Formula, System, Theory, Remark, Result
gas-phase reaction MoO₂Br₂ + CH₃OH → MoO₂(CH₃O)Br + HBr, -, ωB97X-D3(BJ), -, Mo-O distance (new bond in the first product) 1.84 Å; Mo-O Mayer bond order (new bond in the first product) 0.95; Hirshfeld charge on the Mo in the first product 0.91 e; H-Br distance (new bond in the second product) 1.42 Å; H-Br Mayer bond order (new bond in the second product) 0.99
gaseous MoO2Cl(NEtMe)⁺, "doublet, cation of: chloro(ethylmethylamido)dioxomolybdenum", ωB97X-D3(BJ), the ion is at best metastable, Mo-O distance (center to ligand) 1.651 Å; Mo-Cl distance 2.218 Å; Mo-N distance 2.096 Å; Cl-Mo-N angle 114 degrees; smallest Cl-Mo-O angle 112 degrees; largest Cl-Mo-O angle 114 degrees
O-atom transfer MoOF₄(g) + CO(g) → MoF₄(g) + CO₂(g), -, ωB97X-D3(BJ), -, Mo-O distance (reacting bond in the first reactant) 1.63 Å; Mo-O Mayer bond order (reacting bond in the first reactant) 2.07; Hirshfeld charge on the Mo in the first reactant 1.13 e
transition state of the gas-phase oxygen transfer MoOF4 + CO → MoF4 + CO2, singlet pathway, ωB97X-D3(BJ), spin-contaminated, Mo-O distance (breaking bond) 1.77 Å; Mo-O Mayer bond order (breaking bond) 1.25; C-O distance (forming bond) 1.60 Å; C-O Mayer bond order (forming bond) 0.59
transition state of the gas-phase oxygen transfer MoOCl3 + CO → MoCl3 + CO2, quartet path, ωB97X-D3(BJ), -, Mo-O distance (breaking bond) 1.90 Å; Mo-O Mayer bond order (breaking bond) 0.95; C-O distance (forming bond) 1.90 Å; C-O Mayer bond order (forming bond) 0.30
gaseous MoO(NH2)2⁺, "doublet, cation of: diamidooxomolybdenum", ωB97X-D3(BJ), -, Mo-O distance 1.630 Å; Mo-N distance (center to ligand) 1.884 Å; N-Mo-N angle 126 degrees; N-Mo-O angle 117 degrees
gaseous MoO(NMe2)2⁺, "doublet, cation of: bis(dimethylamido)oxomolybdenum", ωB97X-D3(BJ), -, Mo-O distance 1.645 Å; Mo-N distance (center to ligand) 1.880 Å; N-Mo-N angle 128 degrees; N-Mo-O angle 116 degrees
gaseous MoOF3⁻, "triplet, anion of: trifluorooxomolybdenum", ωB97X-D3(BJ), -, Mo-O distance 1.689 Å; Mo-F distance (center to ligand) 1.959 Å; smallest F-Mo-F angle 89 degrees; largest F-Mo-F angle 127 degrees; smallest F-Mo-O angle 112 degrees; largest F-Mo-O angle 125 degrees
gaseous MoOCl3⁺, "singlet, cation of: trichlorooxomolybdenum", ωB97X-D3(BJ), -, Mo-O distance 1.622 Å; Mo-Cl distance (center to ligand) 2.160 Å; Cl-Mo-Cl angle 111 degrees; Cl-Mo-O angle 108 degrees
gaseous MoO2Cl2(py), name: dichlorodioxo(pyridine)molybdenum, ωB97X-D3(BJ), -, Mo-O distance (center to ligand) 1.669 Å; shortest Mo-Cl distance (center to ligand) 2.282 Å; longest Mo-Cl distance (center to ligand) 2.325 Å; Mo-N distance 2.285 Å; Cl-Mo-Cl angle 91 degrees; smallest Cl-Mo-N angle 77 degrees
gaseous Mo(O)HF2, -, PBE0-D3(BJ), -, Mo-O distance (centre to ligand) 1.645 Å; Mo-H distance (centre to ligand) 1.669 Å; Mo-F distance (centre to ligand) 1.858 Å; intrinsic atomic orbital charge on the central Mo 1.60 e; Bader charge on the central Mo 2.32 e
gaseous MoO2(NH2)⁺, "singlet, cation of: amidodioxomolybdenum", ωB97X-D3(BJ), -, Mo-O distance (center to ligand) 1.648 Å; Mo-N distance 1.880 Å; N-Mo-O angle 108 degrees; O-Mo-O angle 109 degrees
second transition state in the aqueous cleavage of the Mo-O bond of MoO2(OH)-OMoO2OH (a cluster model of MoO3) by acetic acid, "3 further explicit waters, etchant at 1 mol/L, a path on which the metal first binds the new group; at this point: Mo-O forms", B3LYP-D4/C-PCM, -, Mo-O distance (bond to the leaving group) 1.992 Å; magnitude of the imaginary frequency 31 cm-1; Mo-O distance (forming bond) 3.236 Å; angle between the forming bond and the bond to the leaving group 97 degrees
gaseous Mo(O)Me, name: methyloxomolybdenum, ωB97X-D3(BJ), -, Mo-O distance 1.664 Å; Mo-C distance 2.124 Å; C-Mo-O angle 125 degrees
third transition state in the aqueous cleavage of the Mo-O bond of MoO2(OH)-OMoO2OH (a cluster model of MoO3) by HF with H3O⁺, "3 further explicit waters, etchant at 1 mol/L, its parts already together, a path on which the metal first binds the new group; at this point: Mo-O breaks", B3LYP-D4/C-PCM, -, Mo-O distance (bond to the leaving group) 3.205 Å; magnitude of the imaginary frequency 58 cm-1
transition state 1 in the aqueous-phase Mo–O scission of the MoO₃ model cluster MoO₂(OH)-OMoO₂OH by HF, "3 further explicit waters, etchant at 1 mol/L, a path on which the metal first binds the new group; at this point: Mo-F forms and H transfer", B3LYP-D4/C-PCM, -, Mo-O distance (bond to the leaving group) 1.885 Å; magnitude of the imaginary frequency 130 cm-1; Mo-F distance (forming bond) 2.303 Å; angle between the forming bond and the bond to the leaving group 80 degrees